At the HSE06 hybrid DFT level, the P-Ti pair (PSi–TiSi) in 4H-SiC (P63mc, No. 186) (4H polytype, charge 0, spin 1/2, on the quasi-cubic site of Si and the quasi-cubic site of Si, about C1 symmetry, nucleus: Si with 4 C at 1.84 to 1.91 Å, 3.02 Å from the atom with the most spin) (remark: the isotropic part lacks core polarization) shows a ²⁹Si principal hyperfine coupling constant (smallest in magnitude) of -34.2 MHz, a ²⁹Si principal hyperfine coupling constant (intermediate in magnitude) of -34.8 MHz and a largest-magnitude principal value of the ²⁹Si hyperfine tensor of -37.3 MHz.